First-principles data

With HSE06, we obtain for tetragonal Cd₄PbS₅ (I4/mmm, No. 139) a calculated band gap of 0.00 eV.

Calculations on CdHg5S4Te2 (P3m1) (+3% uniaxial strain along [11-20], other dimensions held) with PET-MAD-S 1.6+D3(BJ) (machine-learned potential) yield a lowest optical phonon at the zone centre (negative if imaginary) of 14.91 cm⁻¹.